First-principles data

| Compound | Case | Theory | Remark | Result |
|---|---|---|---|---|
| wurtzite-structure ZnO containing 16.7 at.% lithium and 16.7 at.% boron relative to total cations | zero stress, single Zn₃₂Li₈B₈O₄₈ SQS, lowest-energy unconstrained switching path found, 48 f.u. reversed | DFT-LDA | not checked against measurements | ferroelectric switching energy barrier 69.9 meV per formula unit |
| polar o-ZrO₂ with 3.12% of the cations replaced by Ca and 1.56% of the O sites left vacant as compensation | zero pressure, single Zr₃₁CaO₆₃ SQS realization, uniform (no nucleation or domain walls) switching via Pbcm with through-plane O displacement past the cations | r2SCAN meta-GGA | not checked against measurements | ferroelectric switching energy barrier 143.1 meV per formula unit; energy of the switched state relative to the initial state, with the dopant sites unchanged 0.0 meV per formula unit; c-axis spontaneous polarization, half the polarization change on switching 66.6 μC/cm² |
| polar o-Hf₀.₅Zr₀.₅O₂ with 6.25% of the cations replaced by Sc and 1.56% of the O sites left vacant as compensation | (001) film with εxx = εyy = -3% in the film plane, one Hf₁₅Zr₁₅Sc₂O₆₃ SQS supercell, all polar units switched together via the tetragonal phase | DFT-LDA | not checked against measurements | ferroelectric switching energy barrier 38.4 meV per formula unit; energy of the switched state relative to the initial state, with the dopant sites unchanged 6.7 meV per formula unit; c-axis spontaneous polarization, half the polarization change on switching 59.8 μC/cm² |
| layer-ordered wurtzite AlN with Sc on 50% of cation sites, all in every second (0001) cation layer | free of stress, Al₂₄Sc₂₄N₄₈ per cell, coherent 180° polarization switching through the hexagonal layered form | DFT-LDA | not checked against measurements | ferroelectric switching energy barrier 31.3 meV per formula unit; energy of the switched state relative to the initial state, with the dopant sites unchanged 0.0 meV per formula unit |
| Yb-substituted wurtzite GaN (33.3% cation-site substitution) | zero stress, single Ga₃₂Yb₁₆N₄₈ SQS, homogeneous polarization switching via the nonpolar h-BN-like phase | r2SCAN meta-GGA | not checked against measurements | ferroelectric switching energy barrier 247.9 meV per formula unit; energy of the switched state relative to the initial state, with the dopant sites unchanged 1.4 meV per formula unit; c-axis spontaneous polarization, half the polarization change on switching 109.4 μC/cm² |
| polar o-HfO₂ with 9.38% of the cations replaced by Mn and 4.69% of the O sites left vacant as compensation | zero stress, single Hf₂₉Mn₃O₆₁ SQS, lowest-energy unconstrained switching path found, 32 f.u. reversed | HSE06 on r2SCAN+rVV10 geometries | not checked against measurements; the polar phase is strongly distorted | ferroelectric switching energy barrier 54.1 meV per formula unit |
| polar orthorhombic (Pca21) HfO2 with La on 3.12% of the cation sites and Nb on 3.12% of the cation sites | stress-free, one quasi-random Hf30LaNbO64 cell, uniform polarization reversal with the polar and spacer layers swapping roles | DFT-LDA | not checked against measurements; another path to the same state is lower | ferroelectric switching energy barrier 121.2 meV per formula unit |
| Gd-substituted wurtzite AlN (8.33% cation-site substitution) | (0001) epitaxial film, biaxial strain of +1%, alloy modelled by one Al₄₄Gd₄N₄₈ SQS, spatially uniform P reversal passing through hexagonal BN-like layers | r2SCAN meta-GGA | not checked against measurements | ferroelectric switching energy barrier 359.4 meV per formula unit; energy of the switched state relative to the initial state, with the dopant sites unchanged 0.7 meV per formula unit |
| Gd-substituted wurtzite AlN (33.3% cation-site substitution) | (0001) epitaxial film, -3% biaxial strain, alloy modeled by one Al₃₂Gd₁₆N₄₈ SQS, polarization reversal of 48 formula units along the lowest path found without constraints | HSE06 on r2SCAN+rVV10 geometries | not checked against measurements; the path passes a structure below both polar states | ferroelectric switching energy barrier 8.5 meV per formula unit |
| Cr-substituted wurtzite AlN (8.33% cation-site substitution) | zero stress, single Al₄₄Cr₄N₄₈ SQS, homogeneous polarization switching via the nonpolar h-BN-like phase | GGA-PBEsol | not checked against measurements; an electronic state is unsure | ferroelectric switching energy barrier 137.1 meV per formula unit; energy of the switched state relative to the initial state, with the dopant sites unchanged -0.2 meV per formula unit |
| Y-substituted wurtzite GaN (16.7% cation-site substitution) | (0001) epitaxial film, 0% biaxial strain, alloy modeled by one Ga₄₀Y₈N₄₈ SQS, polarization reversal of 48 formula units along the lowest path found without constraints | r2SCAN+rVV10 | not checked against measurements | ferroelectric switching energy barrier 95.3 meV per formula unit |
| Gd,Nb-codoped polar orthorhombic HfO₂ (Pca2₁) with 12.5% Gd and 12.5% Nb on the cation sites | cell relaxed to zero stress, single Hf₂₄Gd₄Nb₄O₆₄ SQS, all units switched together via the tetragonal structure | r2SCAN+rVV10 | not checked against measurements | ferroelectric switching energy barrier 44.1 meV per formula unit; energy of the switched state relative to the initial state, with the dopant sites unchanged -4.9 meV per formula unit; c-axis spontaneous polarization, half the polarization change on switching 53.4 μC/cm² |
| polar orthorhombic (Pca21) HfO2 with Lu on 12.5% of the cation sites and Nb on 12.5% of the cation sites | stress-free, one quasi-random Hf24Lu4Nb4O64 cell, lowest unconstrained path found for polarization reversal in 32 formula units | r2SCAN+rVV10 | not checked against measurements | ferroelectric switching energy barrier 48.7 meV per formula unit |
| polar Pca2₁ phase of Hf₀.₅Zr₀.₅O₂ with 6.25 cat.% Ti | (111) epitaxial film, +1% biaxial strain, alloy modeled by one Hf₁₅Zr₁₅Ti₂O₆₄ SQS, polarization reversal of 32 formula units along the lowest path found without constraints | HSE06 on r2SCAN+rVV10 geometries | not checked against measurements | ferroelectric switching energy barrier 44.4 meV per formula unit |
| In-substituted wurtzite AlN (50% cation-site substitution) | zero stress, single Al₂₄In₂₄N₄₈ SQS, homogeneous polarization switching via the nonpolar h-BN-like phase | HSE06 on r2SCAN+rVV10 geometries | not checked against measurements | ferroelectric switching energy barrier 345.1 meV per formula unit |
| wurtzite GaN with Sc on 29.2% of the cation sites | stress-free, one quasi-random Ga34Sc14N48 cell, uniform polarization reversal through the layered hexagonal structure | DFT-LDA | not checked against measurements | ferroelectric switching energy barrier 217.1 meV per formula unit; energy of the switched state relative to the initial state, with the dopant sites unchanged 1.2 meV per formula unit |
| polar orthorhombic (Pca21) HfO₂ | +3% biaxially strained (111) film, homogeneous polarization reversal by polar/spacer layer interchange | DFT-LDA | not checked against measurements | ferroelectric switching energy barrier 81.5 meV per formula unit; c-axis spontaneous polarization, half the polarization change on switching 48.5 μC/cm² |
| wurtzite-structure GaN containing 6.25 at.% zinc and 2.08 at.% molybdenum relative to total cations | zero stress, single Ga₄₄Zn₃MoN₄₈ SQS, homogeneous polarization switching via the nonpolar h-BN-like phase | r2SCAN+rVV10 | not checked against measurements | ferroelectric switching energy barrier 428.7 meV per formula unit; energy of the switched state relative to the initial state, with the dopant sites unchanged -3.6 meV per formula unit; c-axis spontaneous polarization, half the polarization change on switching 133.3 μC/cm² |
| polar orthorhombic (Pca21) Hf0.5Zr0.5O2 with Y on 6.25% of the cation sites, compensating vacancies on 1.56% of the O sites and uncompensated vacancies on 3.12% of the O sites | stress-free, one quasi-random Hf15Zr15Y2O61 cell, uniform polarization reversal with the polar and spacer layers swapping roles | DFT-LDA | not checked against measurements; the saddle didn't fully converge; an electronic state is unsure | ferroelectric switching energy barrier 34.5 meV per formula unit |
| polar orthorhombic (Pca21) ZrO2 with Sb on 12.5% of the cation sites and compensating vacancies on 3.12% of the O sites | stress-free, one quasi-random Zr28Sb4O62 cell, uniform polarization reversal with the polar and spacer layers swapping roles | DFT-LDA | not checked against measurements | ferroelectric switching energy barrier 29.2 meV per formula unit; energy of the switched state relative to the initial state, with the dopant sites unchanged 27.6 meV per formula unit; c-axis spontaneous polarization, half the polarization change on switching 42.6 μC/cm² |
| wurtzite AlN with Gd on 16.7% of the cation sites | (0001) film at +1% biaxial strain, one quasi-random Al40Gd8N48 cell, lowest unconstrained path found for polarization reversal in 48 formula units | r2SCAN meta-GGA | not checked against measurements | ferroelectric switching energy barrier 59.1 meV per formula unit |
| wurtzite-type Al₀.₆₇Sc₀.₃₃N doped with beryllium on 2.08% of the cation sites and oxygen on 2.08% of the anion sites | zero stress, single Al₃₁Sc₁₆BeN₄₇O SQS, lowest-energy unconstrained switching path found, 48 f.u. reversed | HSE06 on r2SCAN+rVV10 geometries | not checked against measurements | ferroelectric switching energy barrier 61.7 meV per formula unit |
| polar o-ZrO₂ with 3.12% of the cations replaced by Ba and 1.56% of the O sites left vacant as compensation | ε = -1% (biaxial), (111) film, Zr₃₁BaO₆₃ SQS supercell, uniform P reversal, oxygen moving across the cation planes via a Pbcm structure | r2SCAN+rVV10 | not checked against measurements | ferroelectric switching energy barrier 119.1 meV per formula unit; energy of the switched state relative to the initial state, with the dopant sites unchanged -2.5 meV per formula unit; c-axis spontaneous polarization, half the polarization change on switching 61.8 μC/cm²; out-of-plane Ps 36.4 μC/cm² |
| Y-substituted wurtzite GaN (33.3% cation-site substitution) | (0001) epitaxial film, biaxial strain of +3%, alloy modelled by one Ga₃₂Y₁₆N₄₈ SQS, spatially uniform P reversal passing through hexagonal BN-like layers | r2SCAN meta-GGA | not checked against measurements | ferroelectric switching energy barrier 224.9 meV per formula unit; energy of the switched state relative to the initial state, with the dopant sites unchanged -0.2 meV per formula unit |
| wurtzite AlN:Sc with 25% cation substitution and Sc columns running along the c axis | unstressed, Al₃₆Sc₁₂N₄₈ simulation cell, polarization switching of 48 f.u. along the lowest unconstrained path identified | r2SCAN+rVV10 | not checked against measurements | ferroelectric switching energy barrier 76.3 meV per formula unit |
| wurtzite-structure AlN containing 8.33 at.% magnesium and 8.33 at.% titanium relative to total cations | (0001) epitaxial film, biaxial strain of 0%, alloy modelled by one Al₄₀Mg₄Ti₄N₄₈ SQS, spatially uniform P reversal passing through hexagonal BN-like layers | r2SCAN+rVV10 | not checked against measurements | ferroelectric switching energy barrier 318.9 meV per formula unit; energy of the switched state relative to the initial state, with the dopant sites unchanged 5.8 meV per formula unit; c-axis spontaneous polarization, half the polarization change on switching 129.0 μC/cm² |
| polar o-Hf₀.₅Zr₀.₅O₂ with 18.8% of the cations replaced by Fe and 4.69% of the O sites left vacant as compensation | zero stress, single Hf₁₃Zr₁₃Fe₆O₆₁ SQS, lowest-energy unconstrained switching path found, 32 f.u. reversed | r2SCAN+rVV10 | not checked against measurements; the path passes a structure below both polar states; the saddle is unconfirmed | ferroelectric switching energy barrier 25.4 meV per formula unit |
| Ga,Ta-codoped polar orthorhombic ZrO₂ (Pca2₁) with 3.12% Ga and 3.12% Ta on the cation sites | zero stress, single Zr₃₀GaTaO₆₄ SQS, lowest-energy unconstrained switching path found, 32 f.u. reversed | r2SCAN meta-GGA | not checked against measurements | ferroelectric switching energy barrier 20.1 meV per formula unit |
| polar orthorhombic (Pca21) Hf₀.₅Zr₀.₅O₂ with Sc on 6.25% of the cation sites and F on 3.12% of the anion sites | cell relaxed to zero stress, single Hf₁₅Zr₁₅Sc₂O₆₂F₂ SQS, all units switched together via the tetragonal structure | r2SCAN+rVV10 | not checked against measurements | ferroelectric switching energy barrier 66.0 meV per formula unit; energy of the switched state relative to the initial state, with the dopant sites unchanged 8.7 meV per formula unit; c-axis spontaneous polarization, half the polarization change on switching 51.1 μC/cm² |
| wurtzite AlN with La on 16.7% of the cation sites, with the dopants filling whole columns along c | stress-free, Al40La8N48 cell, lowest unconstrained path found for polarization reversal in 48 formula units | r2SCAN+rVV10 | not checked against measurements | ferroelectric switching energy barrier 85.3 meV per formula unit |
| Ti-doped wurtzite Zn₀.₆₇Mg₀.₃₃O with Ti on 2.08% of cation sites and charge-compensating vacancies on 2.08% of cation sites | zero stress, single Zn₃₀Mg₁₆TiO₄₈ SQS, lowest-energy unconstrained switching path found, 48 f.u. reversed | GGA-PBEsol | not checked against measurements | ferroelectric switching energy barrier 34.5 meV per formula unit |
| Ge-doped wurtzite AlN with Ge on 6.25% of cation sites and charge-compensating vacancies on 2.08% of cation sites | zero stress, single Al₄₄Ge₃N₄₈ SQS, homogeneous polarization switching via the nonpolar h-BN-like phase | r2SCAN meta-GGA | not checked against measurements | ferroelectric switching energy barrier 235.7 meV per formula unit; energy of the switched state relative to the initial state, with the dopant sites unchanged 1.8 meV per formula unit; c-axis spontaneous polarization, half the polarization change on switching 134.5 μC/cm² |